Computed values

transition-state theory on rev-vdW-DF2//r²SCAN+rVV10 predicts that the reaction [C4H9O3P]H* + Hf(MeCp)2Me(OMe) → [C4H9O3P]Hf(MeCp)2(OMe)* + CH4 (Hf(MeCp)2Me(OMe) = methoxo(methyl)bis(methylcyclopentadienyl)hafnium) at a full inhibitor layer of butylphosphonic acid (bound by BuPO3H2 → PC4H10O3* + ½ H2; 5.4 per nm²), less one molecule per cell, on bare Cu(111) surface (surface cell area 1.48 nm², p = 10 Pa) (remark: not checked against measurements; the reference layer relaxed to a lower form; with estimated vibrations) has a log10 of the net rate per site in s⁻¹, ignoring competing reactions (150 °C) of -26.7, a log10 of the net rate per site in s⁻¹, ignoring competing reactions (250 °C) of -22.3 and a log10 of the net rate per site in s⁻¹, ignoring competing reactions (350 °C) of -19.2. transition-state theory on rev-vdW-DF2//r²SCAN+rVV10 gives the reaction Ru(dmbd)(CO)3 → Ru(dmbd)(CO)2* + CO* (Ru(dmbd)(CO)3 = tricarbonyl(2,3-dimethylbutadiene)ruthenium) at a full inhibitor layer of (dimethylamino)trimethylsilane (bound by SiMe3(NMe2) → SiC5H14N* + ½ H2; 1.9 per nm²), less one molecule per cell, on bare Ru(0001) (1.57 nm² cell, gas at 10 Pa) (remark: not checked against measurements; from a constrained structure, not a true saddle; the product can fall back, so it assumes a further step that takes 1 s; with estimated vibrations) a log10 of the net rate per site in s⁻¹, ignoring competing reactions (150 °C) of 3.6, a log10 of the net rate per site in s⁻¹, ignoring competing reactions (250 °C) of 3.0 and a log10 of the net rate per site in s⁻¹, ignoring competing reactions (350 °C) of 2.5. transition-state theory on r²SCAN+rVV10 gives the reaction Si-H* + RuO4 → Si-(RuO4·H)* on Si(100) (2×1) reconstructed surface with every dimer atom capped by one H (surface cell area 1.18 nm², p = 10 Pa) (remark: this method missed its lab check on sticking probabilities; a lower path may exist; a lower, reacted state exists; an electron probably moves on adsorption; with estimated vibrations) a log10 of the net rate per site in s⁻¹, ignoring competing reactions (150 °C) of 1.3, a log10 of the net rate per site in s⁻¹, ignoring competing reactions (250 °C) of 1.2, a log10 of the net rate per site in s⁻¹, ignoring competing reactions (350 °C) of 1.1 and a log10 of the net rate per site in s⁻¹, ignoring competing reactions (450 °C) of 1.0. transition-state theory on ωB97M-V//r²SCAN+rVV10 predicts that the reaction C4H12NSi* + NH3 → C4H14N2Si + H* at a full inhibitor layer of bis(dimethylamino)dimethylsilane (bound by SiMe2(NMe2)2 + H* → SiC4H12N* + C2H7N; 0.7 per nm²) on methylated a-SiO₂ (SiOCH model) with 2.8 Si-CH₃ and 1.4 OH per nm² (surface cell area 1.45 nm², p = 10 Pa) (remark: r2SCAN+rVV10 missed its lab check on layers' densities and losses; one patch of a glass that a learned potential made; the slab may have a lower form) has a log10 of the net rate per site in s⁻¹, ignoring competing reactions (150 °C) of -14.9, a log10 of the net rate per site in s⁻¹, ignoring competing reactions (250 °C) of -12.1, a log10 of the net rate per site in s⁻¹, ignoring competing reactions (350 °C) of -10.1 and a log10 of the net rate per site in s⁻¹, ignoring competing reactions (450 °C) of -8.7. transition-state theory on rev-vdW-DF2//r²SCAN+rVV10 gives the reaction O-H* + RuCp2 → O-Ru(C5H5)* + CpH (RuCp2 = bis(cyclopentadienyl)ruthenium) on a-HfO₂ (6.7 OH/nm²) (surface cell area 1.19 nm², p = 10 Pa) (remark: this method missed its lab check on sticking probabilities; one patch of a glass that a learned potential made) a log10 of the net rate per site in s⁻¹, ignoring competing reactions (150 °C) of -14.8, a log10 of the net rate per site in s⁻¹, ignoring competing reactions (250 °C) of -11.9, a log10 of the net rate per site in s⁻¹, ignoring competing reactions (350 °C) of -10.0 and a log10 of the net rate per site in s⁻¹, ignoring competing reactions (450 °C) of -8.7. transition-state theory on rev-vdW-DF2//r²SCAN+rVV10 predicts that the reaction O-H* + MoCl5 → O-MoCl4* + HCl at a full inhibitor layer of CF3COOH (bound by CF3COOH + OH* → C2O2F3* + H2O; 3.6 per nm²) on a-Al₂O₃ (7.2 OH/nm²) (surface cell area 1.11 nm², p = 10 Pa) (remark: not checked against measurements; one patch of a glass that a learned potential made; the slab has a lower form; with estimated vibrations) has a log10 of the net rate per site in s⁻¹, ignoring competing reactions (250 °C) of -17.7, a log10 of the net rate per site in s⁻¹, ignoring competing reactions (400 °C) of -14.3 and a log10 of the net rate per site in s⁻¹, ignoring competing reactions (550 °C) of -12.1. transition-state theory on r²SCAN+rVV10 predicts that the reaction phenol → C6H5O* + H* (by C-H scission, with the H going to the surface's N) on clean TiN(100) (surface cell area 1.16 nm², p = 10 Pa) (remark: this method missed its lab check on sticking probabilities; the product can fall back, so it assumes a further step that takes 1 s; with estimated vibrations) has a log10 of the net rate per site in s⁻¹, ignoring competing reactions (150 °C) of -13.8, a log10 of the net rate per site in s⁻¹, ignoring competing reactions (250 °C) of -13.7, a log10 of the net rate per site in s⁻¹, ignoring competing reactions (350 °C) of -13.7 and a log10 of the net rate per site in s⁻¹, ignoring competing reactions (450 °C) of -13.6. transition-state theory on optB88-vdW//r²SCAN+rVV10 gives the reaction HfCl4 → HfCl3* + Cl* at a full inhibitor layer of ethanol (bound by EtOH → C2H5O* + H*; 5.1 per nm²) on bare C54 TiSi₂(001) surface (surface cell area 1.57 nm², p = 10 Pa) (remark: not checked against measurements; from a constrained structure, not a true saddle; other bonds change too; the inhibitors move aside, over an unknown barrier; the product can fall back, so it assumes a further step that takes 1 s; the slab has a lower form; the top may be a constrained point on the way into the layer; with estimated vibrations) a log10 of the net rate per site in s⁻¹, ignoring competing reactions (150 °C) of -17.8, a log10 of the net rate per site in s⁻¹, ignoring competing reactions (250 °C) of -17.1 and a log10 of the net rate per site in s⁻¹, ignoring competing reactions (350 °C) of -16.5. transition-state theory on optB88-vdW//r²SCAN+rVV10 gives the reaction O-H* + MoCl5 → O-MoCl4* + HCl at a full inhibitor layer of acetylacetone (enol) (bound by Hacac + OH* → C5H7O2* + H2O; 2.8 per nm²), less one molecule per cell, on model native oxide of Cu: Cu₂O(100), bridging OH coverage 5.6 per nm² (surface cell area 1.43 nm², p = 10 Pa) (remark: not checked against measurements; an unconfirmed saddle; with estimated vibrations) a log10 of the net rate per site in s⁻¹, ignoring competing reactions (250 °C) of 3.9, a log10 of the net rate per site in s⁻¹, ignoring competing reactions (400 °C) of 4.1 and a log10 of the net rate per site in s⁻¹, ignoring competing reactions (550 °C) of 4.0. transition-state theory on r²SCAN+rVV10 gives the reaction Mo(CO)6 → Mo(CO)5* + CO* at a full inhibitor layer of benzenethiol (bound by PhSH → C6H5* + S* + ½ H2; 2.0 per nm²) on bare Mo(110) surface (surface cell area 1.54 nm², p = 10 Pa) (remark: not checked against measurements; the product can fall back, so it assumes a further step that takes 1 s; with estimated vibrations) a log10 of the net rate per site in s⁻¹, ignoring competing reactions (150 °C) of -2.5, a log10 of the net rate per site in s⁻¹, ignoring competing reactions (250 °C) of -2.8 and a log10 of the net rate per site in s⁻¹, ignoring competing reactions (350 °C) of -4.1. transition-state theory on ωB97M-V//r²SCAN+rVV10 predicts that the reaction O-[C3H9Si]* + Ru(EtCp)2 → O-Ru(EtCp)* + [C3H9Si]EtCp (Ru(EtCp)2 = bis(ethylcyclopentadienyl)ruthenium) at a full inhibitor layer of (dimethylamino)trimethylsilane (bound by SiMe3(NMe2) + H* → SiC3H9* + C2H7N; 2.0 per nm²), less one molecule per cell, on β-Si₃N₄(0001) with mixed OH/NH termination (6.0 and 6.0 groups per nm², respectively) (surface cell area 1.50 nm², p = 10 Pa) (remark: not checked against measurements; from a constrained structure, not a true saddle; the final products' energy is unknown; the slab has a lower form; with estimated vibrations) has a log10 of the net rate per site in s⁻¹, ignoring competing reactions (150 °C) of -58.4, a log10 of the net rate per site in s⁻¹, ignoring competing reactions (250 °C) of -47.4 and a log10 of the net rate per site in s⁻¹, ignoring competing reactions (350 °C) of -39.9. transition-state theory on rev-vdW-DF2//r²SCAN+rVV10 predicts that the reaction Hf(NO3)4 → HfN3O10* + O* + NO* (in which further bonds part too) on bare W(110) surface (surface cell area 1.13 nm², p = 10 Pa) (remark: this method missed its lab check on sticking probabilities; a lower, reacted state exists; an upper limit; no saddle was found; other bonds change too) has a log10 of the net rate per site in s⁻¹, ignoring competing reactions (150 °C) of 4.1, a log10 of the net rate per site in s⁻¹, ignoring competing reactions (250 °C) of 4.0, a log10 of the net rate per site in s⁻¹, ignoring competing reactions (350 °C) of 4.0 and a log10 of the net rate per site in s⁻¹, ignoring competing reactions (450 °C) of 4.0. transition-state theory on rev-vdW-DF2//r²SCAN+rVV10 predicts that the reaction O-[C4H12NSi]* + HfCl4 → O-HfCl3* + [C4H12NSi]Cl at a full inhibitor layer of bis(dimethylamino)dimethylsilane (bound by SiMe2(NMe2)2 + H* → SiC4H12N* + C2H7N; 3.1 per nm²) on amorphous Ta2O5 with 4.7 OH per nm² (1.27 nm² cell, gas at 10 Pa) (remark: not checked against measurements; one patch of a glass that a learned potential made; the slab has a lower form; with estimated vibrations) has a log10 of the net rate per site in s⁻¹, ignoring competing reactions (150 °C) of -19.9, a log10 of the net rate per site in s⁻¹, ignoring competing reactions (250 °C) of -16.4 and a log10 of the net rate per site in s⁻¹, ignoring competing reactions (350 °C) of -14.1. transition-state theory on optB88-vdW//r²SCAN+rVV10 gives the reaction O-H* + Hf(MeCp)2Me(OMe) → O-Hf(MeCp)2(OMe)* + CH4 (Hf(MeCp)2Me(OMe) = methoxo(methyl)bis(methylcyclopentadienyl)hafnium) on hydroxylated monoclinic ZrO2(-111), with 4.5 bridging OH per nm² (1.33 nm² cell, gas at 10 Pa) (remark: r2SCAN+rVV10 missed its lab check on sticking probabilities; includes a rearrangement of the surface; other bonds change too; with estimated vibrations) a log10 of the net rate per site in s⁻¹, ignoring competing reactions (150 °C) of 4.1, a log10 of the net rate per site in s⁻¹, ignoring competing reactions (250 °C) of 4.0, a log10 of the net rate per site in s⁻¹, ignoring competing reactions (350 °C) of 3.4 and a log10 of the net rate per site in s⁻¹, ignoring competing reactions (450 °C) of 2.5. transition-state theory on HSE06-D3(BJ)//r²SCAN+rVV10 gives the reaction Ge-H* + SiH2Cl2 → Ge-SiH2Cl* + HCl on H-covered Si₀.₅Ge₀.₅(100)-(2×1) in which both atoms of every dimer carry one H each (surface cell area 1.22 nm², p = 10 Pa) (remark: r2SCAN+rVV10 missed its lab check on sticking probabilities; one random arrangement of the alloy; with estimated vibrations) a log10 of the net rate per site in s⁻¹, ignoring competing reactions (150 °C) of -14.6, a log10 of the net rate per site in s⁻¹, ignoring competing reactions (250 °C) of -11.7, a log10 of the net rate per site in s⁻¹, ignoring competing reactions (350 °C) of -9.7 and a log10 of the net rate per site in s⁻¹, ignoring competing reactions (450 °C) of -8.2.